First-principles data

## AlB2N3 (Cm)
LDA results
calculated maximum gap around the Fermi energy: 2.937 eV
calculated energy of the lowest unoccupied state relative to the highest occupied state: 2.937 eV

## Mg5Pb (P-62m), (10-10) surface, 14.5 Å film
LDA results
workfunction: 3.60 eV

## Cs2HgO2 (I4/mmm), (110) surface, 12.8 Å film
PBE results
mean NN distance: 2.342 Å
slab thickness between the outermost nuclei: 9.619 Å
minimum distance between any two atoms: 1.987 Å

## Y2GeSiO7 (Cm, No. 8)
PBEsol results
calculated E_g: 4.31 eV

## NiPtCo, (001)-cut slab, ~13 Å slab cut parallel to {0001} of the hexagonal parent structure, with Au occupying the outermost Pt sites
WC results
DOS within ~0.2 eV of E_F: 1.309 states/eV per atom
spin polarisation in the vicinity of the Fermi level: -71.26 %
largest local spin magnetic moment μ_spin: 1.884 μB

## WMoO6 (Pm), sheet, 1 layer
HSE06@PBE results
calculated E_g: 2.79 eV

## LaBiO3 (R3c, No. 161)
r2SCAN results
remark: doubtful: it includes the strain energy of another functional's geometry
ΔE_f: -2.52 eV per atom

## InNbTiC (P-6m2, No. 187), (11-20)-oriented surface, 4.7 Å thick film
r2SCAN results
workfunction: 3.83 eV

## C (Fd-3m), (111) surface, 4.1 Å film, hydrogen-capped
PBE+D2 results
calculated E_g: 3.00 eV
experiment: C (diamond, Fd-3m): band gap 5.45 eV (undoped)

## GaNi6Si (P4/mmm, No. 123)
PBEsol results
largest local spin magnetic moment μ_spin: 0.141 μB

## MnP-type PtSi, (010)-oriented surface, 5.4 Å thick film
MACE-MPA-0 (machine-learned potential) results
specific surface energy: 1.41 J m-2

## CuPt-ordered GaInP2 (R3m, No. 160), (11-20)-oriented surface, 8.1 Å thick film
PBEsol results
CBM depth below vacuum: 4.01 eV